{"formula": "monoclinic AlNbO4", "case": "(100) surface plane, slab thickness = 17.4 Å", "xc": "PBE", "E_vac − E_VBM [eV]": 7.64}
{"formula": "Ta2NbCN2", "sg": "Amm2, #38", "xc": "PBE", "atomic volume [A^3/atom]": 11.8}
{"formula": "zinc cadmium oxide (ZnCd3O4)", "sg": "P-43m, #215", "xc": "MACE-MPA-0+D3(BJ) (machine-learned potential)", "highest zone-center phonon frequency of the computed cell [cm^-1]": 489.7, "energy of mixing ΔE_mix (reference states: ZnO and CdO, both in space group F-43m) [meV/atom]": 6.988}
{"formula": "2H-SiC", "xc": "GFN1-xTB (tight binding)", "calculated widest gap in the density of states around EF [eV]": 2.685, "calculated occupied-unoccupied gap [eV]": 2.685, "measured": "band gap 3.2 eV (2H)"}
{"formula": "HfSiC2", "sg": "R3m, #160", "case": "(11-20) surface plane, slab thickness = 6.6 Å", "xc": "LDA", "remark": "doubtful: it includes the strain energy of another functional's geometry", "E_surf [J/m²]": 1.99}
{"formula": "MgZnGeS4", "sg": "Imma", "xc": "r2SCAN", "calculated energy band gap [eV]": 0.29}
{"formula": "PbSO3", "sg": "P21/m", "case": "(010) surface, 5.3 Å film", "xc": "PBEsol", "E_vac − E_VBM [eV]": 6.21}
{"formula": "tantalum niobium nitride (TaNb2N3)", "sg": "Amm2, #38", "case": "neutral Ta monovacancy (V_Ta), supercell of 30 atoms", "xc": "PBEsol", "mean outward NN displacement Δr around the defect [Å]": 0.130, "max. displacement of host atoms [Å]": 0.151}